Computed values

Q: What does r²SCAN give for MgPb5 in Cmcm?
A: The formation energy from the elements is 0.00 eV/atom.

Q: What does r2SCAN+U give for BaMn5O6 in P31m?
A: The formation energy from the elements is -2.09 eV/atom.

Q: What does r2SCAN+U give for MgMnV2O6 in P1?
A: The formation energy from the elements is -2.53 eV/atom.

Task: estimate the r²SCAN result for ScNbAl4 in F-43m.
Answer: formation energy from the elements -0.47 eV/atom

Task: estimate the r²SCAN result for chalcopyrite zinc silicon phosphide in I-42d.
Answer: formation energy from the elements -0.40 eV/atom
When ZnSiP2 (I-42d) is measured, the formation enthalpy is -123.9 kJ/mol.

Q: What does r²SCAN give for Sc6Co6Ni16Al in Fm-3m?
A: The formation energy from the elements is -0.34 eV/atom.

Task: estimate the GGA-PBEsol result for Li4SnO4 in C2/m.
Answer: formation energy from the elements -1.90 eV/atom

Q: What does GGA-PBE give for InSb2S4Cl in C2/m?
A: The formation energy from the elements is -0.48 eV/atom.

Q: What does r²SCAN give for Na4OBr2 in I4/mmm?
A: The formation energy from the elements is -1.63 eV/atom.

Task: estimate the r2SCAN+rVV10 result for SrCrHO2 in P4_2/mmc.
Answer: formation energy from the elements -2.16 eV/atom

Task: estimate the r2SCAN+rVV10 result for PbB2O3F2 in P3.
Answer: formation energy from the elements -2.58 eV/atom

Q: What does r2SCAN+rVV10 give for CsTaN2 in I-42d?
A: The formation energy from the elements is -1.17 eV/atom.

Q: What does r2SCAN+rVV10 give for Rb2CuTaS4 in C2?
A: The formation energy from the elements is -1.27 eV/atom.

Q: What does r²SCAN give for Sc2OsPb in P4/mmm?
A: The formation energy from the elements is -0.52 eV/atom.

Task: estimate the GGA-PBEsol result for bismuth trisulfide (Bi2S3) in Pnma.
Answer: formation energy from the elements -0.36 eV/atom
In experiments on it, the formation enthalpy is -143 kJ/mol (298 K).

Task: estimate the r²SCAN result for LiCrMoCl7 in Pc.
Answer: formation energy from the elements -1.50 eV/atom

Q: What does r2SCAN+rVV10 give for indium monofluoride (InF) in Fddd?
A: The formation energy from the elements is -1.75 eV/atom.

Q: What does GGA-PBE give for Cs2KInBi2 in Ibam?
A: The formation energy from the elements is -0.41 eV/atom.

Q: What does r2SCAN+rVV10 give for NaBaN in P-1?
A: The formation energy from the elements is -0.42 eV/atom.

Task: estimate the r2SCAN+rVV10 result for thallium arsenic selenide (Tl3AsSe3) in R3m.
Answer: formation energy from the elements -0.37 eV/atom

Q: What does r²SCAN give for KCa(CO3)F in P-6m2?
A: The formation energy from the elements is -2.62 eV/atom.

Task: estimate the GGA-PBE result for AgAuI4 in P2/c.
Answer: formation energy from the elements -0.12 eV/atom

Task: estimate the r²SCAN result for Cu2Si2O5 in P-1.
Answer: formation energy from the elements -2.08 eV/atom

Task: estimate the GGA-PBE result for Gd3PdAl5 in P-62m.
Answer: formation energy from the elements -0.63 eV/atom